Calculated properties

p(2×2) asymmetric-dimer phase of bare Si(100), band of the C-H stretch of CH2 bonded to C and N (the higher in wavenumber of 2 such; 2 modes per cell) at the reacting site after the step Hf(NEtMe)4 → Hf(NEtMe)3* + NEtMe*, slab model with a cell area of 1.2 nm²
functional: rev-vdW-DF2
remark: the product may have lower forms
mean length of the stretching bonds: 1.106 Å

(101) surface of α-cristobalite SiO₂ with 4.9 Q³ silanols/nm², band of the O-H stretch of weakly hydrogen-bonded OH bonded to Si (the lower in wavenumber of 2 such; one mode per cell) at the reacting site before the step O-HfCl3* + NH3 → O-HfCl2(NH2)* + HCl (earlier: HfCl4 binds at O-H and loses Cl as HCl), slab model with a cell area of 1.6 nm²
functional: DFT (PBEsol)
mean length of the stretching bonds: 0.985 Å